DFT results

Formula & Space group & Case & Functional & Remark & Substitution energy E$_{sub}$ [eV] \\
\hline
Mo$_{2}$TlO$_{2}$Cl$_{7}$ & P$\bar{1}$ & substitutional scandium on the molybdenum site ($\mathrm{Sc_{Mo}}$) (5-fold site), sublattice concentration 1/8 & LDA & doubtful: it includes the strain energy of another functional's geometry & -1.8 \\
BiPd$_{4}$Pt & C2/m & substitutional tin on the bismuth site ($\mathrm{Sn_{Bi}}$), sublattice concentration 1/6 & PBEsol & - & -1.1 \\
molybdenum disilicide & Pnma & substitutional aluminum on the silicon site ($\mathrm{Al_{Si}}$) (10-fold site), sublattice concentration 1/16 & vdW-DF2 & - & -0.2 \\
Pd$_{9}$Ti$_{2}$Y & P4/mmm & substitutional copper on the palladium site ($\mathrm{Cu_{Pd}}$) (site 4 of 4), sublattice concentration 1/18 & r²SCAN+rVV10 & - & 0.8 \\
Ag$_{2}$MgTeSe$_{4}$ & Imma & substitutional copper on the magnesium site ($\mathrm{Cu_{Mg}}$), sublattice concentration 1/4 & HSE06 & - & 3.0 \\
Al$_{4}$Pd$_{3}$PtLa$_{2}$ & P$\bar{4}$m2 & substitutional nickel on the aluminum site ($\mathrm{Ni_{Al}}$) (site 2 of 3), sublattice concentration 1/16 & HSE06 & doubtful: it includes the strain energy of another functional's geometry & 1.5 \\
V5Mo & P-3m1 & Nb substituting for V (site 1 of 3), 1 in 30 & r2SCAN & - & 0.3 \\
Ruddlesden-Popper ZrBa$_{2}$O$_{4}$ & I4/mmm & substitutional calcium on the barium site ($\mathrm{Ca_{Ba}}$), sublattice concentration 1/10 & r²SCAN+D3(BJ)-ATM & - & 0.6 \\
InAgMg$_{2}$Se$_{4}$ & I$\bar{4}$2m & substitutional gallium on the indium site ($\mathrm{Ga_{In}}$), sublattice concentration 1/5 & HSE06 & - & -0.1 \\
stannite SnCdAg$_{2}$S$_{4}$ & - & substitutional bismuth on the sulfur site ($\mathrm{Bi_{S}}$), sublattice concentration 1/16 & TM & doubtful: it includes the strain energy of another functional's geometry & 1.7 \\
HfSnS2Se2 & P-3m1 & Ga substituting for Sn, 1 in 4 & r²SCAN+D3(BJ) & - & 0.7 \\
In$_{4}$As$_{3}$Sb & P1 & substitutional selenium on the antimony site ($\mathrm{Se_{Sb}}$), sublattice concentration 1/4 & MS0 & doubtful: it includes the strain energy of another functional's geometry & -0.4 \\